Simulation summary

When LiZnInSe₃ (space group Cm) is calculated with PBEsol, the calculated lowest direct bandgap is 1.240 eV.

We ran PBEsol on Zr3TiO8 (space group P-43m) (+2.4% biaxial strain in the (001) plane, other dimensions held) and found that its calculated lowest direct bandgap is 3.305 eV.

We ran PBEsol on Pb₂STe (space group P4/mmm) (remark: doubtful: the gap is so narrow that the bands may be crossed or inverted) and found that its calculated lowest direct bandgap is 0.021 eV.

We ran r2SCAN-L on HgZn5S4Te2 (space group R3) and found that its calculated lowest direct bandgap is 0.799 eV.

When GaAl₂P₃ (space group Cc) (under uniaxial strain of -2% in the [100] direction) is calculated with DD-PBE0, the calculated lowest direct bandgap is 2.480 eV.

When Cd₂Hg₄S₃Se₃ (space group P3m1) is calculated with HSE06, the calculated lowest direct bandgap is 0.414 eV and the harmonic mean of the directional hole effective masses is 0.163 m0.

We ran HSE06+D3 on Al₂SnI₆ (space group R3) (constrained to the Ga₂SnI₆ lattice) and found that its calculated lowest direct bandgap is 2.905 eV.

We ran r2SCAN on Mg₄STe₃ (space group P3m1) and found that its calculated lowest direct bandgap is 2.471 eV.